Simulation summary

With DFT (r2SCAN), we obtain for WCu5 (space group Amm2) a longest distance from W to its first shell of neighbours of 2.694 Å.

Calculations on W3MoO12 (space group Pmmm) with DFT (r2SCAN) yield a longest distance from W to its first shell of neighbours of 1.905 Å.

With DFT (r2SCAN), we obtain for WTi2Al3 (space group Amm2) (uniaxial strain ∥ [001]: +1.2%) a longest distance from W to its first shell of neighbours of 2.909 Å and a mean transverse strain of -0.423 %.

With DFT (r2SCAN), we obtain for Ta3W13 (space group Amm2) (uniaxial strain ∥ [010]: +2%) a longest distance from W to its first shell of neighbours of 2.821 Å and a mean transverse strain of -0.584 %.

With r2SCAN+D3(BJ), we obtain for W3MoSe4Te4 (space group Pm) (+3% (001) biaxial strain) a longest distance from W to its first shell of neighbours of 2.982 Å and a strain normal to the (001) plane of -3.470 %.

Calculations on VWB4 (space group Pmmm) (uniaxial strain ∥ [100]: -2%) with DFT (r2SCAN) yield a longest distance from W to its first shell of neighbours of 2.375 Å and a mean transverse strain of 0.502 %.

With DFT (r2SCAN), we obtain for Ta3NbW2Ag2 (space group Pmm2) (at 12 GPa) a longest distance from W to its first shell of neighbours of 2.730 Å and a change in volume of -5.349 %.